Simulation summary

trigonal IrAg2Sc3 (space group P-3m1, trigonal)
functional: WC
remark: doubtful: it includes the strain energy of another functional's geometry
alloy formation enthalpy from the Pm-3m parent compounds ScIr and ScAg: -7.706 meV per atom